{"formula": "orthorhombic SrBi2Ta2O9", "sg": "Cmc21", "xc": "r²SCAN", "vertical energy spacing from the valence band edge to the next band below [eV]": 0.00, "smallest splitting between the lowest and next conduction bands near the conduction band minimum [eV]": 0.07, "minimum splitting between the top two valence bands near the VBM [eV]": 0.00, "abs(Ec↑ − Ec↓) [eV]": 0.00, "energy separation between the VBM and the opposite-spin valence band edge [eV]": 0.00}
{"formula": "AgCd2TaF6", "sg": "P-31m", "xc": "r²SCAN+rVV10", "cell volume per atom [Å³ per atom]": 15.4}